Computed values

We ran PBEsol on HSE06 geometries on an N vacancy (charge +3; 2.3 Å into the amorphous Si3N4 from the interface at the N face (000-1) of Al0.25Ga0.75N; nearest its centre are N at 1.7 Å, Si at 2.2 Å and Si at 2.3 Å) in a stack of polar-oriented Al0.25Ga0.75N with Si3N4 overlayers (remark: atoms' shifts narrowly missed their lab check; one small model of the interface; includes a wider rearrangement of the stack) and found that its defect-induced N 1s core-level binding-energy shift without final-state effects, for an individual atom 2.8 Å from the defect centre is 1.49 eV, its defect-induced N 1s core-level binding-energy shift without final-state effects, for an individual atom 2.9 Å from the defect centre is 0.95 eV, its defect-induced N 1s core-level binding-energy shift without final-state effects, for an individual atom 3.0 Å from the defect centre is 1.72 eV, its defect-induced Si 2p core-level binding-energy shift without final-state effects, for an individual atom 3.2 Å from the defect centre is 1.40 eV, its defect-induced N 1s core-level binding-energy shift without final-state effects, for an individual atom 3.4 Å from the defect centre is 1.35 eV and its defect-induced Si 2p core-level binding-energy shift without final-state effects, for an individual atom 3.4 Å from the defect centre is 1.18 eV. We ran PBEsol + a Boltzmann size-effect model on cubic AlPd in P2_13 (single-crystalline, specularity parameter p = 0, average over crystal orientations) (remark: not checked against measurements; its bulk resistivity comes from a calculation that missed its lab check; leaves out conduction by topological surface states) and found that its electrical resistivity at T = 295 K for a square cross-section interconnect line with 5 nm width is 50.5 μΩ-cm, its electrical resistivity at T = 295 K for a square cross-section interconnect line with 10 nm width is 32.0 μΩ-cm, its electrical resistivity at T = 295 K for a square cross-section interconnect line with 20 nm width is 22.5 μΩ-cm and its electrical resistivity at T = 295 K for a square cross-section interconnect line with 50 nm width is 16.8 μΩ-cm. We ran LC-ωPBE-D3(BJ)/SMD//B3LYP-D4 on the aqueous reaction Si(CH3)(OSiH3)3 + HF → CH4 + SiF(OSiH3)3 (undissociated molecules at 1 mol/L in pure water, no explicit solvent) (remark: checked against only a few measurements; the continuum hydrates HF too weakly) and found that its reaction Gibbs energy Δ_rG at 25 °C is -120.0 kJ mol⁻¹. We ran harmonic transition-state theory on r²SCAN+rVV10//rev-vdW-DF2 on Si2(a) → 2 Si(a), Al3Sc(111), Al/Sc termination (remark: the same calculation in rev-vdW-DF2 missed its lab check on barriers; the saddle has no imaginary mode on a rigid slab; the barrier may be too low, as DFT didn't follow the whole path) and found that its decadic logarithm of the forward rate coefficient in s⁻¹ at 200 °C is 12.9, its decadic logarithm of the forward rate coefficient in s⁻¹ at 300 °C is 12.9, its decadic logarithm of the forward rate coefficient in s⁻¹ at 400 °C is 12.9 and its log10 k_b (s⁻¹ per site, unit coverages) at 300 °C is 4.2. When dissociative ionization of gaseous GeF2(OH)2 by electron impact to give GeF2(OH) + OH⁺ + 2 e⁻ is calculated with PBE0-D3(BJ)//ωB97X-D3(BJ) (remark: not checked against measurements), the E_th (thermochemical, 0 K) is 17.22 eV. We ran ωB97M-V//ωB97X-D3(BJ) on cleavage of free HfF(OH)3⁺ into Hf(OH)3 and F with the charge retained on the F fragment (remark: not checked against measurements) and found that its D(0 K) is 13.44 eV. When the gas-phase abstraction Si2H6 + H → SiH3SiH2 + H2 is calculated with PW6B95-D3(BJ)//ωB97X-D3(BJ), the enthalpy change of the reaction at 298 K is -62.6 kJ mol⁻¹. When the aqueous conversion of [Ge(C3H4O3)(OH)2(H2O)] (trigonal bipyramidal, singlet, ligand bound by 1 alcohol O and 1 carboxyl O) to [Ge(C3H5O3)(OH)3] (trigonal bipyramidal, singlet, ligand bound by 1 alcohol O and 1 carboxyl O, protonated at carboxyl O) (balanced by liquid water; ligand, in any protonation state: L-lactate) is calculated with ωB97M-V/SMD//B3LYP-D4 with 12 explicit outer waters and a learned potential's vibrations (remark: not checked against measurements; unsure by about 10 kJ/mol), the ΔG°(25 °C) is 16.0 kJ mol⁻¹. We ran LAK on r²SCAN geometries on an H atom (neighbours Zn at 1.65 Å (which has 3 O), Zn at 1.89 Å (4 O); nearest O at 2.54 and 2.69 Å) at interstitial H (charge -1; as H on metal; nearest metals Zn at 1.7 Å, Zn at 1.9 Å, Ga at 2.4 Å, Ga at 3.2 Å and Zn at 3.3 Å) in amorphous Ga-Zn-O with Ga:Zn = 1:1 (remark: such values missed their lab check, which had only other elements; a learned potential made the glass; usually not the lowest form at this charge) and found that its ²H QCC (C_Q) is 0.047 MHz and its η (EFG) is 0.46. When SiF3CH3_ads on ruthenium (0001) is calculated with detailed balance with unit sticking on r²SCAN+rVV10//rev-vdW-DF2 (remark: the same calculation in rev-vdW-DF2 missed its lab check on binding energies), the log10(k_d/s⁻¹) for desorption at 200 °C is 11.1, the log10(k_d/s⁻¹) for desorption at 300 °C is 11.8 and the log10(k_d/s⁻¹) for desorption at 400 °C is 12.2. When the reaction [Ru(H2O)6]³⁺ + C6H4O2²⁻ ⇌ [Ru(C6H4O2)(H2O)4]⁺ + 2 H2O in aqueous solution (ligand, in any protonation state: catecholate) is calculated with ωB97M-V/C-PCM//B3LYP-D4 with no outer waters (remark: the same calculation in ωB97M-V/SMD missed its lab check), the binding constant expressed as log10 K at 25 °C is 66.4. We ran DFT-r2SCAN on the Σ61 (11 1 0)[001] symmetric tilt grain boundary in bcc W and found that its radius of the largest interstitial hole, to the nearest nucleus is 2.37 Å.